Calculated properties

We ran optB86b-vdW on r2SCAN geometries on Ni impurity in cubic Mo (molybdenum) [Im-3m] (remark: the same calculation in r2SCAN missed its lab check on differences between solutes) and found that its activation energy for vacancy-mediated diffusion at equilibrium, referenced to the most stable site is 3.70 eV.

We ran scalar-relativistic r2SCAN on the Rb–Cd pair (neutral atoms, isolated) (lowest electronic state found, spin-unrestricted) and found that its net number of unpaired spins at a separation of 2.2 Å is 1, its net number of unpaired spins at a separation of 2.4 Å is 1, its net number of unpaired spins at a separation of 2.6 Å is 1, its net number of unpaired spins at a separation of 2.8 Å is 1, its net number of unpaired spins at a separation of 3 Å is 1 and its net number of unpaired spins at a separation of 3.25 Å is 1.